Calculations on Ca₄SiP₄ in P4̄3n, cubic with r2SCAN shifted to the HSE06 gap yield a refractive index n (λ → ∞) of 2.79, a clamped-ion dielectric permittivity ε(∞) of 7.77, a n at 589 nm of 3.28, a threshold energy for direct absorption of 1 per micrometer of 2.15 eV, a calculated energy difference ΔE (absorption onset minus band gap) of 0.21 eV and a threshold energy for direct absorption of 10 per micrometer of 2.53 eV.
With r2SCAN+rVV10 shifted to the HSE06 gap, we obtain for K4P2S6 in P21/c a refractive index n (λ → ∞) of 1.97, a clamped-ion dielectric permittivity ε(∞) of 3.87, a n at 589 nm of 2.03, an optical anisotropy Δn in the long-wavelength limit of 0.068, an optical anisotropy Δn (589 nm) of 0.073 and an Abbe no. of 21.
Calculations on monazite-type yttrium phosphate with r2SCAN shifted to the HSE06 gap yield a refractive index n (λ → ∞) of 1.77, a clamped-ion dielectric permittivity ε(∞) of 3.13, a n at 589 nm of 1.79, an optical anisotropy Δn in the long-wavelength limit of 0.045, an optical anisotropy Δn (589 nm) of 0.048 and an Abbe no. of 70. In the lab, YPO4 (I41/amd) shows a refractive index of 1.72. In the lab, YPO4 (xenotime, I41/amd) shows a size of the birefringence of 0.096.
Calculations on Hg₂TeO₃ (mercury(I) tellurite) in Pma2, orthorhombic with r2SCAN+rVV10 shifted to the HSE06 gap yield a refractive index n (λ → ∞) of 2.30, a clamped-ion dielectric permittivity ε(∞) of 5.28, a n at 589 nm of 2.44, an optical anisotropy Δn in the long-wavelength limit of 0.081, an optical anisotropy Δn (589 nm) of 0.108 and an Abbe no. of 11.
With r2SCAN shifted to the HSE06 gap, we obtain for BaCdO₂ in Pnma, orthorhombic a refractive index n (λ → ∞) of 2.09, a clamped-ion dielectric permittivity ε(∞) of 4.35, a n at 589 nm of 2.18, an optical anisotropy Δn in the long-wavelength limit of 0.021, an optical anisotropy Δn (589 nm) of 0.020 and a threshold energy for direct absorption of 1 per micrometer of 2.74 eV.
Calculations on AgZn₂AlSe₄ in I4̄2m, tetragonal with r2SCAN shifted to the HSE06 gap yield a refractive index n (λ → ∞) of 2.46, a clamped-ion dielectric permittivity ε(∞) of 6.03, a n at 589 nm of 2.65, an optical anisotropy Δn in the long-wavelength limit of 0.017, an optical anisotropy Δn (589 nm) of 0.009 and a threshold energy for direct absorption of 1 per micrometer of 2.32 eV.
Calculations on Mn₂TiS₄ in C2/m, monoclinic with r2SCAN shifted to the HSE06 gap yield a refractive index n (λ → ∞) of 4.25, a clamped-ion dielectric permittivity ε(∞) of 18.0, a n at 589 nm of 2.61, an optical anisotropy Δn in the long-wavelength limit of 0.371, an optical anisotropy Δn (589 nm) of 0.919 and a threshold energy for direct absorption of 1 per micrometer of 0.73 eV.
Calculations on Mn₃Cr(PO₄)₆ in R3, rhombohedral with r2SCAN+U shifted to the HSE06 gap yield a refractive index n (λ → ∞) of 2.71, a clamped-ion dielectric permittivity ε(∞) of 7.34, a n at 589 nm of 1.41, an optical anisotropy Δn in the long-wavelength limit of 0.107, an optical anisotropy Δn (589 nm) of 0.088 and a threshold energy for direct absorption of 1 per micrometer of 1.05 eV.
Calculations on full-Heusler Fe2NbAl in Fm-3m with r2SCAN shifted to the HSE06 gap yield a refractive index n (λ → ∞) of 5.03, a clamped-ion dielectric permittivity ε(∞) of 25.3, a n at 589 nm of 5.58, a threshold energy for direct absorption of 1 per micrometer of 1.24 eV, a calculated energy difference ΔE (absorption onset minus band gap) of 0.06 eV and a threshold energy for direct absorption of 10 per micrometer of 1.45 eV.
With r2SCAN shifted to the HSE06 gap, we obtain for PbPtTiO6 in P-31c a refractive index n (λ → ∞) of 2.74, a clamped-ion dielectric permittivity ε(∞) of 7.52, a n at 589 nm of 3.36, an optical anisotropy Δn in the long-wavelength limit of 0.115, an optical anisotropy Δn (589 nm) of 0.067 and a threshold energy for direct absorption of 1 per micrometer of 1.85 eV.
Calculations on CsRbK2OBr2 in I4mm with r2SCAN+rVV10 shifted to the HSE06 gap yield a refractive index n (λ → ∞) of 1.65, a clamped-ion dielectric permittivity ε(∞) of 2.73, a n at 589 nm of 1.70, an optical anisotropy Δn in the long-wavelength limit of 0.077, an optical anisotropy Δn (589 nm) of 0.106 and a threshold energy for direct absorption of 1 per micrometer of 2.58 eV.
With r2SCAN+rVV10 shifted to the HSE06 gap, we obtain for Rb₂TeSe₂ in Cmc2₁, orthorhombic a refractive index n (λ → ∞) of 2.54, a clamped-ion dielectric permittivity ε(∞) of 6.45, a n at 589 nm of 3.13, an optical anisotropy Δn in the long-wavelength limit of 0.850, an optical anisotropy Δn (589 nm) of 1.702 and a threshold energy for direct absorption of 1 per micrometer of 1.54 eV.
With r2SCAN+U shifted to the HSE06 gap, we obtain for Ba3MgMo2O9 in C2 a refractive index n (λ → ∞) of 2.36, a clamped-ion dielectric permittivity ε(∞) of 5.59, a n at 589 nm of 1.99, an optical anisotropy Δn in the long-wavelength limit of 0.050, an optical anisotropy Δn (589 nm) of 1.349 and a threshold energy for direct absorption of 1 per micrometer of 1.83 eV.
Calculations on BaCa₂S₃ in P3̄m1, trigonal with r2SCAN+rVV10 shifted to the HSE06 gap yield a refractive index n (λ → ∞) of 2.14, a clamped-ion dielectric permittivity ε(∞) of 4.59, a n at 589 nm of 2.23, an optical anisotropy Δn in the long-wavelength limit of 0.014, an optical anisotropy Δn (589 nm) of 0.020 and an Abbe no. of 17.
Calculations on 54R-zinc sulfide in R3m, rhombohedral with r2SCAN shifted to the HSE06 gap yield a refractive index n (λ → ∞) of 2.28, a clamped-ion dielectric permittivity ε(∞) of 5.21, a n at 589 nm of 2.37, an optical anisotropy Δn in the long-wavelength limit of 0.002, an optical anisotropy Δn (589 nm) of 0.002 and an Abbe no. of 20. When ZnS (phase not stated) is measured, the refractive index is 2.35 (at 589 nm, 293 K). When ZnS (wurtzite, P63mc) is measured, the size of the birefringence is 0.004 (single crystal, at 1400 nm). When ZnS (zincblende, F-43m) is measured, the electronic permittivity is 5.35.
Calculations on Sr₂CoIrO₆ in P1̄, triclinic with r2SCAN+U shifted to the HSE06 gap yield a refractive index n (λ → ∞) of 2.77, a clamped-ion dielectric permittivity ε(∞) of 7.65, a n at 589 nm of 2.62, an optical anisotropy Δn in the long-wavelength limit of 0.158, an optical anisotropy Δn (589 nm) of 0.264 and a threshold energy for direct absorption of 1 per micrometer of 1.54 eV.
Calculations on K₅CuSb₂ in R3̄m, rhombohedral with r2SCAN+rVV10 shifted to the HSE06 gap yield a refractive index n (λ → ∞) of 2.51, a clamped-ion dielectric permittivity ε(∞) of 6.32, a n at 589 nm of 3.28, an optical anisotropy Δn in the long-wavelength limit of 0.449, an optical anisotropy Δn (589 nm) of 1.227 and a threshold energy for direct absorption of 1 per micrometer of 2.00 eV.
With r2SCAN shifted to the HSE06 gap, we obtain for Zr2Pd2InBi in I-42d a refractive index n (λ → ∞) of 4.55, a clamped-ion dielectric permittivity ε(∞) of 20.7, a n at 589 nm of 5.24, an optical anisotropy Δn in the long-wavelength limit of 0.020, an optical anisotropy Δn (589 nm) of 0.265 and a threshold energy for direct absorption of 1 per micrometer of 0.86 eV.
With r2SCAN shifted to the HSE06 gap, we obtain for Sr₃CrN₃ in Cmcm, orthorhombic a refractive index n (λ → ∞) of 2.61, a clamped-ion dielectric permittivity ε(∞) of 6.81, a n at 589 nm of 2.84, an optical anisotropy Δn in the long-wavelength limit of 0.078, an optical anisotropy Δn (589 nm) of 1.133 and a threshold energy for direct absorption of 1 per micrometer of 1.52 eV.
Calculations on LiPaBr₅ in C2/c, monoclinic with r2SCAN+rVV10 shifted to the HSE06 gap yield a refractive index n (λ → ∞) of 1.76, a clamped-ion dielectric permittivity ε(∞) of 3.08, a n at 589 nm of 1.79, an optical anisotropy Δn in the long-wavelength limit of 0.036, an optical anisotropy Δn (589 nm) of 0.040 and an Abbe no. of 35.
Calculations on AlH2Cl3 in Cmcm with r2SCAN+rVV10 shifted to the HSE06 gap yield a refractive index n (λ → ∞) of 1.64, a clamped-ion dielectric permittivity ε(∞) of 2.70, a n at 589 nm of 1.66, an optical anisotropy Δn in the long-wavelength limit of 0.045, an optical anisotropy Δn (589 nm) of 0.048 and an Abbe no. of 51.
With r2SCAN+U shifted to the HSE06 gap, we obtain for Cs₂GaVF₆ in R3̄m, rhombohedral a refractive index n (λ → ∞) of 1.62, a clamped-ion dielectric permittivity ε(∞) of 2.64, a n at 589 nm of 1.64, an Abbe no. of 45, a threshold energy for direct absorption of 1 per micrometer of 5.35 eV and a calculated energy difference ΔE (absorption onset minus band gap) of 1.68 eV.
With r2SCAN+rVV10 shifted to the HSE06 gap, we obtain for AgInTe2 in I-42d a refractive index n (λ → ∞) of 3.01, a clamped-ion dielectric permittivity ε(∞) of 9.04, a n at 589 nm of 3.57, an optical anisotropy Δn in the long-wavelength limit of 0.008, an optical anisotropy Δn (589 nm) of 0.032 and a threshold energy for direct absorption of 1 per micrometer of 1.09 eV. Experiment gives it a refractive index of 3.4 (chalcopyrite) and an electronic permittivity of 6.48 (300 K, E perpendicular to [111]).
With r2SCAN+U shifted to the HSE06 gap, we obtain for Ba2Co(BO3)2 in C2/m a refractive index n (λ → ∞) of 1.82, a clamped-ion dielectric permittivity ε(∞) of 3.31, a n at 589 nm of 1.84, an optical anisotropy Δn in the long-wavelength limit of 0.090, an optical anisotropy Δn (589 nm) of 0.096 and an Abbe no. of 54.